When the monoclinic Ca3NiSn3(2 0 -1) surface (C2/m) is calculated with r²SCAN, the molecular H2 adsorption energy (DFT, r2SCAN) is -0.08 eV.
When the tetragonal YSF(0 0 1) surface is calculated with r²SCAN, the E_vac − E_VBM is 6.93 eV.
We ran r2SCAN+rVV10 on tetragonal ordered HgTe0.2S0.8 (I-4m2) and found that its magnetic moment per atom is 0.00 μ_B/atom.
We ran r²SCAN on cubic Hg3BeTe4 (P-43m) and found that its ΔHf is -0.23 eV/atom.
When hexagonal Ta7Ru6B8 (P6/m) is calculated with r²SCAN, the compression modulus is 310 GPa.
When MgCd3S4 (P-43m) is calculated with HSE06+D3, the computed minimum direct band gap is 2.77 eV, the computed band gap with SOC is 2.75 eV, the calculated density is 4.27 g/cm³ and the formation energy with respect to competing phases is 31 meV/atom.
When the rhombohedral ordered LaTe0.25S0.75(01-15) surface (R-3m) is calculated with r²SCAN, the specific surface energy is 0.78 J/m^2.
We ran r²SCAN on monoclinic AgAs2 (P2_1/c) and found that its ΔHf is 0.03 eV/atom.
When orthorhombic Mn5Fe5Si6 (Amm2) is calculated with r²SCAN, the V/N is 12.0 Å^3/atom.
When chalcopyrite MgSiAs2 (I-42d) is calculated with r²SCAN, the V/N is 23.3 Å^3/atom.
We ran r²SCAN on trigonal Sc4In2O9 (P-3c1) and found that its compression modulus is 185 GPa.
We ran r2SCAN+rVV10 on orthorhombic Mg3PON3 (Pmn2_1) and found that its EST(h⁺) is 0.15 eV and its self-trapped hole level depth is 0.84 eV.
When tetragonal USbTe (P4/nmm) is calculated with r2SCAN+rVV10, the compression modulus is 66 GPa.
We ran r²SCAN on MgGa2SnAs4 (I-4) and found that its compression modulus is 62 GPa.
When Pd vacancy in SrPdTeO6 (P312) is calculated with r2SCAN, against HSE06's band edges, the donor depth below Ec is 2.29 eV, the energy of the defect's acceptor level (E_VBM = 0) is 2.02 eV and the deepest defect level measured from the nearest band edge is 1.40 eV.
When tetragonal CuIn2AsTe2 (I-4m2) is calculated with HSE06, the computed bandgap is 0.60 eV.
When CrB-type VB (Cmcm) (face: (0 1 0)) is calculated with r²SCAN, the contribution of {010} to the surface area of the equilibrium crystal shape (ECS) is 4 %.
We ran r²SCAN on the (210) surface of HfMoSi (Pnma) (remark: on (210), next to Hf and Mo) and found that its r2SCAN dissociative adsorption energy of NH3 (adjacent fragments) is -2.45 eV.
When monoclinic Ti5N2 (C2/c) is calculated with RPBE (remark: −3.07 eV and −3.35 eV on other faces), the O adsorption energy (RPBE) is -3.073 eV.
When Sr2CuO2Cl (R-3m) is calculated with r2SCAN+rVV10, the computed bandgap is 2.86 eV.
We ran r2SCAN+rVV10 on triclinic Hg3Cd8CrTe12 (P1) and found that its V/N is 34.2 Å^3/atom.
When triclinic AgCu3Al4Te8 (P1) is calculated with HSE06 with spin-orbit coupling where it matters, averaged at 300 K, over all directions, the average hole effective mass (HSE06) is 0.51 m₀.
When LuCuW2O8 (P2/c) is calculated with r²SCAN, the magnetic moment per atom is 0.00 μ_B/atom.
When tetragonal CoBe16Sn7Ge8As32 (P-4) is calculated with r²SCAN, the G-modulus is 47 GPa and the Young's modulus of elasticity is 115 GPa.
We ran HSE06 on β-NaFeO2-type CdGeN2 and found that its computed minimum direct band gap is 2.31 eV.
When cubic Ca6HfS8 (Fm-3m) is calculated with HSE06, the computed bandgap is 3.28 eV.
We ran RPBE on the hexagonal Mg5Pd2(0001) surface (P6_3/mmc) and found that its Cl adsorption energy (RPBE) is -2.076 eV.
When SrCuGe3 (I4mm) is calculated with r2SCAN+rVV10, the magnetic moment per atom is 0.00 μ_B/atom.
We ran r2SCAN+rVV10 on the (010) surface of Sc2Nb3Ge3 (Amm2) and found that its specific surface energy is 2.04 J/m^2.
When triclinic Tl4ZrS4 (P-1) is calculated with r2SCAN+rVV10, the ΔHf is -0.95 eV/atom.
When the MnP-type IrSi(0 1 1) surface is calculated with RPA, on RPBE's structures, the RPA adsorption energy of CO is -1.03 eV.
When Sc4Sb3S (Cmmm) is calculated with r2SCAN+rVV10, the G-modulus is 48 GPa and the Young's modulus of elasticity is 120 GPa.